| Crystal | Symmetry | System | Method | Remark | Result |
|---|---|---|---|---|---|
| PtNi3 | #166 | - | HSE06 | doubtful | volume 13 Å³ per atom |
| (10-10)-oriented La2Ir surface | #164 | 10.9 Å slab | vdW-DF | - | surface energy 1.0 J/m² |
| TiTa2Mo6 | #162 | Mn on the Mo site (Mn(Mo)), 1/18 substitution | PET-OMat-S (machine-learned potential) | - | substitution energy 0.4 eV |
| (110)-oriented Cs2RbAsF6 surface | #225 | 10.0 Å slab | r2SCAN | - | ionization energy 5.2 eV |
| Ga4NP2As | #6 | neutral P vacancy (V(P)) (site 1 of 2), 32-atom host supercell | r2SCAN | - | mean outward shift of the defect site's first shell of neighbours -0.159 Å; largest shift of a host atom 0.417 Å |
| MgYGaS4 | #74 | neutral Mg-on-Ga antisite (Mg(Ga)), 28-atom cell, μ_i = μ_i(pure element) | vdW-DF2 | doubtful: it includes the strain energy of another functional's geometry | formation energy -0.9 eV |
| InCl3 | - | sheet | LDA | - | electron affinity 4.2 eV |
| K2AcBiTe4 | P2/m | - | r2SCAN | - | volume 40 Å³ per atom |
| SrGe2P2 | #166 | sheet, 1-layer-thick film | HISS | doubtful: this k-mesh is coarse for a metal | ionization energy 5.2 eV |
| Cd2HgTe3 | - | (100) film, ~14 Å slab cut parallel to the {11-20} planes of the hexagonal parent structure | HSE06 | - | ionization energy 5.6 eV |
| MgCdSSe | #123 | - | PET-OMAD-S (machine-learned potential) | - | lowest optical phonon at the zone centre (negative if imaginary) 62.03 cm⁻¹ |
| hP12-WB2 | - | Bi on the W site (Bi(W)), 1/16 substitution | LDA | - | density of states within about 0.4 eV of the Fermi level 0.287 states/eV per atom |
| (001)-oriented rock salt SrS surface | - | 12.0 Å slab | PBEsol | - | ionization energy 4.6 eV |
| La3Au2Cu4 | #12 | neutral Au vacancy (V(Au)), 27-atom cell, μ_i = μ_i(pure element) | r2SCAN | - | formation energy 2.1 eV |
| (11-20)-oriented BaGeOsO6 surface | #149 | 5.2 Å slab | r2SCAN | - | ionization energy 5.8 eV |
| Sr2MnZnO2S2 | #8 | neutral Zn vacancy (V(Zn)), 32-atom host supercell | HSE06 | - | computed widest gap near the Fermi level 1.060 eV; computed gap between filled and empty levels 0.577 eV; net spin moment of the cell 0.000 μB; largest spin moment on one atom 4.356 μB |
| (110)-oriented Ir5Pt surface | #123 | 7.7 Å slab | N12 | doubtful: it includes the strain energy of another functional's geometry | surface energy 3.0 J/m² |
| (110)-oriented MnPt3Cu surface | #63 | 7.6 Å slab | HSE12s | not the ground state | density of states within about 0.2 eV of the Fermi level 0.318 states/eV per atom; spin polarisation near the Fermi level 4.73 %; largest spin moment on one atom 4.603 μB |
| Ti4Ga3 | Cmmm | - | r2SCAN | - | density of states within about 0.4 eV of the Fermi level 0.486 states/eV per atom |
| TeS | #19 | I on the Te site (I(Te)) (site 2 of 2), 1/16 substitution | r2SCAN+D3(BJ) | - | mean distance from the doped site to its 2 nearest neighbours 3.080 Å; change in volume per atom -2.974 % |
| Ta3Nb5W6 | Amm2 | - | r2SCAN | - | density 14.72 g/cm³; mean distance to the nearest neighbour 2.780 Å; lattice constant a 4.558 Å; lattice constant b 4.559 Å; lattice constant c 22.91 Å; mean distance from Ta to its 14 nearest neighbours 3.003 Å |
| MoPt2Si2Ge | - | (010) film, about 9 Å thick (on the ordered crystal's own axes) | HSE12s | - | density of states within about 0.2 eV of the Fermi level 0.383 states/eV per atom |
| W2MoSiC4 | #156 | N on the C site (N(C)) (next to 3 Mo and 1 W), 1/16 substitution | PBEsol+DMFT | - | largest lasting moment of a d shell in the paramagnet 0.197 μB; largest instantaneous moment of a d shell 1.771 μB |
| Cs2ZnSnTe4 | I-42m | - | r2SCAN+D3(BJ)+SOC | - | formation energy -0.8 eV per atom |
| Ra2YOsO6 | #225 | Ba on the Ra site (Ba(Ra)), 1/8 substitution | r2SCAN | not the ground state | substitution energy -0.3 eV |
| RhSn2 | #140 | As on the Sn site (As(Sn)), 1/16 substitution | optB88-vdW | doubtful: it includes the strain energy of another functional's geometry | substitution energy 0.3 eV |
| Ni8CuAu | #12 | - | BLYP | - | density of states within about 0.4 eV of the Fermi level 1.426 states/eV per atom; spin polarisation near the Fermi level -56.83 %; largest spin moment on one atom 0.599 μB |
| (11-20)-oriented Nb2CuCS2 surface | #156 | 10.0 Å slab | PBEsol | - | density of states within about 0.2 eV of the Fermi level 0.381 states/eV per atom |
| MgIn2Po4 | #121 | - | PET-MAD-S 1.6 (machine-learned potential) | - | bulk modulus 22 GPa |
| MnRuRh2Ga2 | #8 | - | HSE06 | - | computed band gap 0.0 eV |
| PdSiS3 | C2/m | - | sX-LDA | - | onset of strong absorption (10 per μm) 2.807 eV; reflectance at 589 nm 23.81 %; refractive index at 589 nm 2.906; extinction coefficient at 589 nm 0.000; refractive index at 193 nm 2.419; extinction coefficient at 193 nm 1.110 |
| (0001)-oriented Ni2InGa2 surface | #164 | 9.7 Å slab | HSE06 | - | work function 4.5 eV |